First-principles data

Compound	Space group	System	Theory	ρ₀λ product (constant mean free path approximation) [×10⁻¹⁶ Ω m²]
YB12	Fm-3m	r2SCAN structure	r2SCAN meta-GGA	18.6